First-principles data

bilayer of α-In2Se3-type In2S3 (fourfold side down) on α-In2Se3-type In2S3 (fourfold side up) in AcBbA AbBcA stacking, at 8 GPa vertical pressure, sites listed from the bottom up, capitals for anions by r²SCAN+rVV10 (remark: not checked against measurements; a layer's own planes slip at some shifts, so it may keep its form only by symmetry) → energy (enthalpy) relative to AcBbA BcCaB stacking 558.49 meV per unit cell, interlayer distance between facing atomic planes 3.117 Å